Calculated properties

r²SCAN gives a (001)-oriented surface of W$_{2}$VSi$_{6}$ (C222, #21) (d$_{slab}$ = 12.9 Å) an average distance from each atom to its closest neighbor of 2.470 Å, a distance between the top and bottom atomic planes of the slab of 10.90 Å and a closest atom–atom distance of 2.414 Å.
HSE gives a (010)-oriented surface of InZnAgSe$_{3}$ (Cm, #8) (d$_{slab}$ = 6.2 Å) an average distance from each atom to its closest neighbor of 2.484 Å, a distance between the top and bottom atomic planes of the slab of 4.787 Å and a closest atom–atom distance of 2.377 Å.
r²SCAN gives the (110) surface of Sr2PdAg (Fm-3m) (10.6 Å film) an average distance from each atom to its closest neighbor of 3.076 Å, a distance between the top and bottom atomic planes of the slab of 8.404 Å and a closest atom–atom distance of 2.993 Å.
GGA-PBEsol predicts that the (11-20) surface of SrPuO4 (R-3m) (7.8 Å film) has an average distance from each atom to its closest neighbor of 2.088 Å, a distance between the top and bottom atomic planes of the slab of 6.077 Å and a closest atom–atom distance of 1.922 Å.
r²SCAN predicts that a (100)-oriented surface of Y$_{4}$SrSe$_{5}$ (C2/m, #12) (d$_{slab}$ = 11.8 Å) has an average distance from each atom to its closest neighbor of 2.835 Å, a distance between the top and bottom atomic planes of the slab of 12.03 Å and a closest atom–atom distance of 2.730 Å.
GGA-PBEsol predicts that a (110) film of La2Sc (about 10 Å thick, with Y for the outermost La) has an average distance from each atom to its closest neighbor of 3.198 Å, a z$_{max}$ − z$_{min}$ of the atomic positions of 7.237 Å and a distance from a substituent to the closest unsubstituted atom of the slab of 3.246 Å.
HSE predicts that a (11$\bar{2}$0)-oriented surface of LiO (P$\bar{6}$m2, #187) (d$_{slab}$ = 6.2 Å) has an average distance from each atom to its closest neighbor of 1.689 Å, a distance between the top and bottom atomic planes of the slab of 4.716 Å and a closest atom–atom distance of 1.472 Å.
GGA-PBEsol gives a (10$\bar{1}$0)-oriented surface of ZnMn$_{2}$O$_{6}$ (P$\bar{3}$1m, #162) (d$_{slab}$ = 12.4 Å) an average distance from each atom to its closest neighbor of 1.764 Å, a distance between the top and bottom atomic planes of the slab of 12.55 Å and a closest atom–atom distance of 1.576 Å.